Calculated properties

manganese sulfide (MnS) (space group P63mc, No. 186) by PBEsol (remark: not the ground state) => net moment 2.4 μB/atom
magnesium molybdenum fluoride (MgMoF6) (space group P-31c, No. 163), +0.8% biaxial strain in the (0001) plane by PBEsol => net moment 0.2 μB/atom
Fe3Al2 (space group Fdd2), -2.4% biaxial strain in the (010) plane by PBEsol => net moment 1.1 μB/atom
intermetallic CoPd4Zn (space group P4/mmm, No. 123), at 3 GPa by r2SCAN (remark: doubtful: the cell isn't fully relaxed) => net moment 0.5 μB/atom